DFT results

| Formula | Space group | Case | Theory | Remark | Result |
|---|---|---|---|---|---|
| orthorhombic Mg₆As₂BiSb | Fmm2, no. 42 | neutral point defect v_As, simulation box of 30 atoms | PBE+D3(BJ) | doubtful | net spin moment of the cell 0.000 μB; largest spin moment on one atom 0.000 μB |
| tetragonal AuGaGeSe₄ | I4̄, no. 82 | neutral point defect v_Se, 35-atom supercell, referenced to the pure elements | PBE+D3 | doubtful: it includes the strain energy of another functional's geometry | defect formation energy 1.63 eV |
| cubic MoCoSi (molybdenum cobalt silicide) | F4̄3m, no. 216 | - | PBEsol | - | elastic constant C12 162.5 GPa; elastic constant C44 91.20 GPa; largest spin moment on one atom 0.301 μB |
| hexagonal KSrCO₃F(112̄0) surface | P6̄m2, no. 187 | film thickness 10.5 Å | SevenNet-l3i5+D3(BJ) (machine-learned potential) | - | surface energy 0.56 J/m2 |
| orthorhombic ordered Ta₀.₅Nb₀.₅N(010) surface | Pmm2, no. 25 | film thickness 10.3 Å | PBEsol | - | work function 4.33 eV |
| hexagonal BaTl₂ intermetallic | P6₃/mmc, no. 194 | (112̄0) surface, film thickness 7.9 Å | PBEsol | - | density of states within about 0.2 eV of the Fermi level 0.958 states/eV per atom |
| tetragonal MnCoPt₃Ni₃ intermetallic | P4̄m2, no. 115 | neutral point defect Cᵢ, 32-atom supercell, referenced to the pure elements | LDA | - | defect formation energy 0.85 eV |
| trigonal ordered Sc₀.₅Al₀.₅N | P3m1, no. 156 | neutral point defect v_N (next to 1 Al and 3 Sc), 36-atom supercell, referenced to the pure elements | PET-OMat-S (machine-learned potential) | - | defect formation energy 3.41 eV |
| rhombohedral CsKPtCl₃Br₃(112̄0) surface | R3m, no. 160 | film thickness 11.2 Å | HSEsol | - | computed smallest direct gap 2.756 eV |
| C15 ScIr₂ | Fd3̄m, no. 227 | point defect Pt_Ir, dopant: Pt, 25% | r2SCAN | - | density of states within about 0.4 eV of the Fermi level 0.785 states/eV per atom |
| trigonal HfZrTiN₃ (hafnium zirconium titanium nitride) | P3m1, no. 156 | neutral point defect v_N (next to 3 Ti and 3 Zr), simulation box of 24 atoms | PBEsol | - | density of states within about 0.4 eV of the Fermi level 0.379 states/eV per atom |
| tetragonal YRu₂Si₂ (yttrium ruthenium silicide) | I4/mmm, no. 139 | (100) surface, film thickness 4.1 Å | rev-vdW-DF2 | - | work function 4.56 eV |
| alpha-SnO | - | neutral point defect v_O, 32-site supercell, μ_O at the O-rich limit | PBEsol | doubtful: it includes the strain energy of another functional's geometry | defect formation energy 3.80 eV |
| orthorhombic In₂AlPAs₂(010) surface | Imm2, no. 44 | film thickness 6.2 Å | HSE06@PBE | - | computed band gap 1.18 eV |
| β-cristobalite SiO2 | I-42d | F substituting for O, 1 in 16 | SevenNet-0 (machine-learned potential) | - | substitution energy 2.50 eV |
| cubic LiZn intermetallic | Pm3̄m, no. 221 | (110) surface, film thickness 8.6 Å | PBE+D3 | doubtful: it includes the strain energy of another functional's geometry | surface energy 0.99 J/m2 |